{"compound": "Cd3HgSe3S", "space_group": "Pm", "method": "PW91", "remark": "doubtful: it includes the strain energy of another functional's geometry", "mixing enthalpy with respect to Pm Cd3HgSe4 and Pm Cd3HgS4 [meV atom⁻¹]": -0.148}
{"compound": "C38-type MnAlGe", "system": "(001) surface, 5.8 Å slab", "method": "LDA", "near-Fermi-level density of states (DOS, window half-width ≈ 0.2 eV) [states/eV per atom]": 0.539, "spin polarization near the Fermi level [%]": 3.46, "largest atomic spin magnetic moment [μ_B]": 2.038}
{"compound": "Sr4As2O", "space_group": "I4/mmm", "system": "(100) surface, 12.2 Å film", "method": "PBE+D4", "work function φ [eV]": 2.70}
{"compound": "cadmium chloride (CdCl2)", "space_group": "R-3m", "system": "two-dimensional structure, 2 ML", "method": "PBE+D3(BJ)", "ionization potential [eV]": 7.99}